DFT results

| formula | space group | theory | remark | formation energy [eV per atom] |
|---|---|---|---|---|
| Y2ZrAs3 | I4/mmm, No. 139 | r²SCAN+D3(BJ) | doubtful: it includes the strain energy of another functional's geometry | -1.66 |
| LaIrSb | P-62m, No. 189 | optB88-vdW | doubtful: it includes the strain energy of another functional's geometry | -0.79 |
| TaWMo3S10 | Cm, No. 8 | rVV10 | - | -0.99 |
| Hf3Co2Ge3 | Cmcm, No. 63 | HSE06 | - | -0.57 |
| Ba2Sr2Ga12Al3In | I4mm, No. 107 | PBEsol | - | -0.40 |
| Cu3AgO4 | Pmmm | PBEsol | - | -0.47 |
| YNbN2O | Pmc21, No. 26 | HSE06 | - | -1.96 |
| Rb2Na2Cd2Te3Se | Pm, No. 6 | PBEsol | - | -0.81 |
| Ca3Ni7SiGe | R3m, No. 160 | optB86b-vdW | doubtful: it includes the strain energy of another functional's geometry | -0.40 |
| CuHfNS | R-3m | r2SCAN | - | -1.28 |
| Ba2SrCl6 | Immm | PBEsol | - | -2.63 |
| HfZr2Ru3Ge2Si | Amm2 | PBEsol | - | -0.91 |
| Mn6Fe5Ge | Cmmm, No. 65 | optPBE-vdW | doubtful: it includes the strain energy of another functional's geometry | 0.07 |
| Rh5NiAl6 | Immm, No. 71 | PBEsol | - | -1.00 |
| Hf3Zr3GeSi2 | P-62m, No. 189 | PBEsol | - | -0.69 |
| RbK5As2 | P3m1, No. 156 | PET-OMAD-S (machine-learned potential) | - | -0.31 |